Calculations on the band of the rock of CH3 bonded to Si (the highest in wavenumber of 3 such; 2 modes per cell) at the reacting site after the step O-H* + SiMe3(OMe) → O-SiMe2(OMe)* + CH4 on amorphous SiO2 with 4.1 OH per nm² (1.5 nm² cell) with PBEsol (remark: not checked against measurements; one small patch, and a learned potential made the glass; the product may have lower forms; rough, from few k-points) yield an IR intensity per cell summed over both in-plane directions of 110 km/mol.